1. triclinic RbMnI3 (space group P-1): r²SCAN+U+rVV10 formation energy per atom -1.16 eV per atom
2. monoclinic Bi2ZnCrO6 (space group Cm): r²SCAN+U average Bader volume of Bi 18.7 Å^3, average Bader volume of Zn 9.5 Å^3, average Bader volume of Cr 7.0 Å^3, average Bader volume of O 12.4 Å^3
3. red lead (Pb3O4): HSE06 hybrid DFT calculated smallest direct band-gap energy Eg,dir 2.16 eV, calculated band gap with SOC 2.03 eV, calculated Eg^dir (with SOC) 2.08 eV [experimental value: band gap 2.14 eV (red lead)]
4. orthorhombic DyPt2Si (space group Pnma): r2SCAN meta-GGA bulk modulus K 160 GPa